First-principles data

* (0001)-oriented beta-Si3N4 with surface concentrations of 6.0 NH2/nm2 and 6.0 NH/nm2, reaction Al-N-H* + AlMe3 → Al-N-AlMe2* + CH4 (next cycle's ligand exchange; following N-H* + AlMe3 → N-AlMe2* + CH4 and then N-AlMe2* + NH3 → N-AlMe(NH2)* + CH4 and then N-AlMe(NH2)* + NH3 → N-Al(NH2)2* + CH4; the grafted Al is bonded to one N and two NH2 of the surface), in-plane supercell area of 1.50 nm²: RPBE//r2SCAN+rVV10 (remark: not checked against measurements) adsorption energy E_ads of the reactant (negative = exothermic) -0.85 eV
* α-Al2O3(0001) hydroxylated to 15.3 bridging OH/nm², reaction O-H* + AsCl3 → O-AsCl2* + HCl (first ligand exchange), in-plane supercell area of 1.37 nm²: rev-vdW-DF2//r2SCAN+rVV10 (remark: not checked against measurements) adsorption energy E_ads of the reactant (negative = exothermic) -0.80 eV, overall reaction energy ΔE (isolated reactants → isolated products) -0.30 eV, net energy change for adsorption plus surface reaction, starting from separated reactants and excluding product desorption -0.83 eV, desorption energy of the gas-phase product 0.53 eV
* InP (110) surface, otherwise clean, reaction AsH3(g) + Cl* → AsH2* + HCl(g) (exchange with a surface group; the molecule's H atom bonds to the surface group's Cl atom, and the rest of the molecule stays on the surface) at a surface In atom, adjacent P-H group, surface supercell of 1.47 nm²: HSE06-D3(BJ)//r2SCAN+rVV10 (remark: not checked against measurements) E_ads before reaction (negative = bound) -1.04 eV, reaction energy ΔE, separated reactants → separated products 0.65 eV, E_rxn with the gaseous product still adsorbed, relative to the separated reactants 0.20 eV, desorption energy of the gaseous product 0.45 eV
* 2×1-reconstructed Si(001) with rebonded SB steps, otherwise H-terminated, reaction PH2C(CH3)3(g) → PH2* + C(CH3)3* (dissociative adsorption) at two neighbouring rebonded atoms at a step's foot (bare Si and bare Si), A = 4.73 nm² per surface cell: HSE06-D3(BJ)//r2SCAN+rVV10 (remark: not checked against measurements) E_ads before reaction (negative = bound) -1.86 eV, reaction energy ΔE, separated reactants → product -3.03 eV
* hydroxylated monoclinic-phase HfO2 (-111), OH site density 2.3 per nm² terminal plus 2.3 per nm² bridging, reaction O-H* + SiH3(NiPr2) → O-SiH3* + HNiPr2 (first ligand exchange), A = 1.31 nm² per surface cell: HSE06-D3(BJ)//r2SCAN+rVV10 (remark: not checked against measurements) E_ads before reaction (negative = bound) -1.14 eV, reaction energy ΔE, separated reactants → separated products -1.03 eV, reaction energy ΔE, separated reactants → separated products, at the most favorable site found -1.20 eV
* Ge(100)-(2×1):I with one I on each dimer atom, etch step Cl2(g) → Cl (on a further I) + Cl (on the site's own Ge), with none of the surface's bonds parted, and I-I formed (the first reaction of Cl2 near the Ge-Ge dimer bond of (*Ge)2(*GeI)GeI), surface area of 1.28 nm² per cell: RPBE//r2SCAN+rVV10 (remark: not checked against measurements) E_ads before reaction (negative = bound) 0.07 eV, ΔE_rxn (separated reactants → product) 1.26 eV
* LaF3(0001), ligand transfer F* + NbCl5 → Cl* + NbFCl4, which hands Cl to a top La atom (originally bonded to 9 F), 1.33 nm² cell: RPBE//r2SCAN+rVV10 (remark: not checked against measurements) E_ads before reaction (negative = bound) -0.03 eV, overall reaction energy, separated reactants to separated products -0.20 eV, energy change from the separated reactants to the products as adsorbed, desorption not included 1.07 eV, product desorption energy -1.27 eV
* α-cristobalite SiO2(101) with 4.9 single silanols per nm², reaction O-BH2* + NH3 → O-BH(NH2)* + H2 (co-reactant's ligand exchange; following O-H* + BH3 → O-BH2* + H2; the grafted B is bonded to one O of the surface), 1.63 nm² cell: HSE06-D3(BJ)//r2SCAN+rVV10 with a ωB97M-V cluster correction (remark: not checked against measurements) adsorption energy E_ads of the reactant (negative = exothermic) -1.30 eV, overall reaction energy ΔE (isolated reactants → isolated products) -1.29 eV, net energy change for adsorption plus surface reaction, starting from separated reactants and excluding product desorption -1.33 eV, desorption energy of the gas-phase product 0.04 eV
* α-AlF3(11-20) surface, ligand transfer F* + B(CH3)3 → CH3* + BF(CH3)2, which hands CH3 to a top Al atom (originally bonded to 5 F), surface area of 1.39 nm² per cell: HSE06-D3(BJ)//r2SCAN+rVV10 (remark: not checked against measurements) E_ads before reaction (negative = bound) -0.59 eV, overall reaction energy, separated reactants to separated products 0.17 eV, energy change from the separated reactants to the products as adsorbed, desorption not included -0.42 eV, product desorption energy 0.59 eV
* pristine monoclinic ZrO2(001), etch step *ZrCl + HCl(g) → *ZrCl-Cl + H (on 1 O), where Cl is shared with Zr (HCl splitting its H-Cl bond; once the site has reacted with 1 HCl), simulation cell of 1.07 nm²: rev-vdW-DF2//r2SCAN+rVV10 (remark: not checked against measurements; the surface is metastable, as it has a lower form) adsorption energy E_ads before reaction (negative = exothermic) -0.44 eV, ΔE (separated reactants → product) -1.01 eV, reaction energy of the same dissociation, from separated reactants to the lowest product found (bonding may differ from the equation) -1.69 eV
* clean w-ZnO(10-10), etch step NF3(g) → F (on 1 Zn) + F (on 2 Zn) + NF (on 1 O), with the surface's Zn-O formed, and Zn-O parted (NF3 breaking its N-F bond), simulation cell of 1.34 nm²: HSE06-D3(BJ)//r2SCAN+rVV10 (remark: not checked against measurements) adsorption energy E_ads before reaction (negative = exothermic) -0.30 eV, ΔE (separated reactants → product) -2.66 eV
* hydroxylated anatase TiO2(001) (4.7 terminal OH nm⁻²), reaction O-H* + TiCp2Me2 → O-Ti(C5H5)2Me* + CH4 (first ligand exchange), A = 1.28 nm² per surface cell: HSE06-D3(BJ)//r2SCAN+rVV10 (remark: not checked against measurements) E_ads before reaction (negative = bound) -0.94 eV, reaction energy ΔE, separated reactants → separated products -2.46 eV, E_rxn with the gaseous product still adsorbed, relative to the separated reactants -2.70 eV, desorption energy of the gaseous product 0.24 eV
* InF3(01-12), ligand transfer F* + SiCl(CH3)3 → Cl* + SiF(CH3)3, which hands Cl to a top In atom (originally bonded to 6 F), surface area of 1.17 nm² per cell: r2SCAN+rVV10 (remark: not checked against measurements) E_ads before reaction (negative = bound) -0.48 eV, overall reaction energy, separated reactants to separated products -0.71 eV, energy change from the separated reactants to the products as adsorbed, desorption not included -1.29 eV, product desorption energy 0.58 eV
* otherwise H-covered 3C-SiC(001)-2×1, reaction SiCl2(g) → SiCl2* (addition to dangling bonds; one Si atom bonds to the bare site) at a bare Si atom, a neighbouring Si bears H, 1.52 nm² cell: r2SCAN+rVV10 (remark: not checked against measurements) E_ads before reaction (negative = bound) -0.44 eV, reaction energy ΔE, separated reactants → product -1.80 eV
* hydroxylated bixbyite In2O3(111) with 3.4×10¹⁴ cm⁻² bridging OH groups, reaction O-H* + Ta(NMe2)5 → O-Ta(NMe2)4* + HNMe2 (first ligand exchange), A = 1.78 nm² per surface cell: r2SCAN+rVV10 (remark: not checked against measurements) E_ads before reaction (negative = bound) -1.42 eV, reaction energy ΔE, separated reactants → separated products -1.46 eV, reaction energy ΔE, separated reactants → separated products, at the most favorable site found -1.97 eV
* a-Si2N2O (1.7 NH2 nm⁻², 3.4 OH nm⁻², 3.4 NH nm⁻²), etch step (*O)SiF3 + HF(g) → *OH + SiF4(g) (HF breaking the last Si-O back bond, with a neighbouring group of the surface as the proton's relay; once the site has reacted with 2 HF; the site also has a dative bond to *NH2), reacting Si with initial Si–F 1.64, 1.64, 1.67 Å, Si–N 1.74 Å and Si–O 1.77 Å, 1.77 Å bond cleaved, 1.18 nm² supercell: RPBE//r2SCAN+rVV10 (remark: not checked against measurements; one patch of a glass that a learned potential made; one site of one small amorphous model; the reference surface relaxed to a lower form; the surface is metastable, as it has a lower form) adsorption energy E_ads before reaction (negative = exothermic) -0.29 eV, reaction energy ΔE at the most favourable site found (isolated reactants to isolated products) -1.39 eV
* W(110) clean surface, reaction TiCl4 → TiCl3* + Cl* (dissociative adsorption), A = 1.13 nm² per surface cell: RPBE//r2SCAN+rVV10 (remark: not checked against measurements; a more strongly bound state lies off this path) E_ads before reaction (negative = bound) -1.34 eV
* GaN(0001) 2×2 (N adatoms, H-covered), reaction NH2(g) + H* → NH3(g) (abstraction by a radical) at a surface N adatom, A = 1.05 nm² per surface cell: RPBE//r2SCAN+rVV10 (remark: not checked against measurements; the surface has already gained unpaired spins) E_ads before reaction (negative = bound) -1.18 eV
* La2O3 (0001) (hexagonal, hydroxylated, 10.0 OH/nm²), reaction O-TaCl4* + H2O → O-TaCl3(OH)* + HCl (co-reactant's ligand exchange; following O-H* + TaCl5 → O-TaCl4* + HCl; the grafted Ta is bonded to two O of the surface; one surface proton has also moved), A = 1.20 nm² per surface cell: HSE06-D3(BJ)//r2SCAN+rVV10 (remark: not checked against measurements; that state lies past the path's highest saddle) E_ads before reaction (negative = bound) -0.81 eV
* AlN (10-10) surface, otherwise clean, reaction SiH4(g) + NH2* → NH(SiH3)* + H2(g) (exchange with a surface group; the two bonds swap partners) at a surface Al atom, adjacent N-H group, surface supercell of 1.23 nm²: rev-vdW-DF2//r2SCAN+rVV10 (remark: not checked against measurements) E_ads before reaction (negative = bound) -0.55 eV
* clean InSb(110), reaction In(CH3)3(g) → In(CH3)2* + CH3* (dissociative adsorption; In(CH3)2 goes to the Sb atom and CH3 to the In atom) at two bonded surface atoms (bare In and bare Sb), 1.80 nm² cell: RPBE//r2SCAN+rVV10 (remark: not checked against measurements) E_ads before reaction (negative = bound) 0.30 eV, reaction energy ΔE, separated reactants → product -0.11 eV
* MgF2(110), ligand transfer F* + Al(C2H5)3 → C2H5* + AlF(C2H5)2, which hands C2H5 to a top Mg atom (originally bonded to 5 F), surface area of 1.58 nm² per cell: ωB97M-V//r2SCAN+rVV10 (remark: not checked against measurements) E_ads before reaction (negative = bound) -1.83 eV, overall reaction energy, separated reactants to separated products 1.64 eV, energy change from the separated reactants to the products as adsorbed, desorption not included -1.11 eV, product desorption energy 2.75 eV, overall reaction energy for the lowest-energy surface structure found, separated reactants to separated products 1.37 eV
* HfF4(100), ligand transfer F* + HI → I* + HF, which hands I to a top Hf atom (originally bonded to 6 F), surface area of 1.52 nm² per cell: RPBE//r2SCAN+rVV10 (remark: not checked against measurements) E_ads before reaction (negative = bound) 0.23 eV, overall reaction energy, separated reactants to separated products 0.60 eV, energy change from the separated reactants to the products as adsorbed, desorption not included 0.61 eV, product desorption energy -0.01 eV
* bare MgO(100), ligand transfer O* + SOF2 → O-SOF* + F*, which hands F to a top Mg atom (originally bonded to 5 O), 1.41 nm² cell: r2SCAN+rVV10 (remark: not checked against measurements) E_ads before reaction (negative = bound) -1.77 eV, reaction energy ΔE = E(product) − E(separated reactants), most favorable site found -1.21 eV